Simulation summary

Task: estimate the r²SCAN+rVV10 result for the reaction Ru(dmbd)(CO)3 → Ru(CO)3* + dmbd* (Ru(dmbd)(CO)3 = tricarbonyl(2,3-dimethylbutadiene)ruthenium) at a full inhibitor layer of acetylacetone (enol) (bound by Hacac → C5H7O2* + ½ H2; 3.4 per nm²), less one molecule per cell, on pristine (100) surface of TiN (1.78 nm² cell) (remark: not checked against measurements; from a constrained structure, not a true saddle).
Answer: transition-state energy (relative to the separated reactants) 2.06 eV and shift of the transition-state energy by the inhibitor (inhibited less uninhibited surface, each at its best site) 3.12 eV

Task: estimate the ωB97M-V//ωB97X-D3(BJ) result for the breakup of free TaF(NH2)⁺ into the NH2⁺ fragment ion and its neutral partner TaF (remark: not checked against measurements; a ground state's spin is unsure).
Answer: dissociation energy at 0 K 8.27 eV

Task: estimate the ωB97X-D3(BJ) result for the gas-phase formation of MoOCl3I and SiH2ClI from MoOCl4 and SiH2I2 via ligand exchange.
Answer: Mo-Cl distance (reacting bond in the first reactant) 2.27 Å, Mo-Cl Mayer bond order (reacting bond in the first reactant) 1.09, Hirshfeld charge on the Mo in the first reactant 0.82 e, Si-I distance (reacting bond in the second reactant) 2.41 Å, Si-I Mayer bond order (reacting bond in the second reactant) 1.18 and Hirshfeld charge on the Si in the second reactant 0.24 e

Q: What does optB88-vdW//rev-vdW-DF2 give for Al(CH3)2Cp adsorbed on Al/Rh-terminated RhAl(110) (remark: the same calculation in rev-vdW-DF2 missed its lab check)?
A: The formation energy (against Al(CH3)2Cp(g)) is -2.16 eV and the formation energy (against Al(s), CH4(g) and H2(g)) is 4.68 eV.